DFT results

## a free-standing (100) film of 8 cation layers cut from tetragonal (P42/nmc) Hf0.5Zr0.5O2, indexed on a 3.6 × 3.6 × 5.2 Å cell, Hf and Zr in alternate planes, at -3% biaxial strain, bare
LDA on r²SCAN+rVV10 geometries results
remark: not checked against measurements; the film left that phase as it relaxed, and what it became depends on the search
abs(E$_{vac}$(top face) − E$_{vac}$(bottom face)): 0.00 eV